Calculated properties

At the GGA-PBEsol level, CeGaO3 (R-3c, rhombohedral) shows a largest local magnetic moment (spin contribution) of 0.972 Bohr magnetons.